Computed values

Calculations on Ta5C2S4 (P3m1) with DFT (PBE) yield a theoretical band gap of 0.0 eV.